First-principles data

[r²SCAN] Co3 Fe2 Ni2 (100) (C2/m), 7.7 Å film: surface energy per unit area = 2.57 J m-2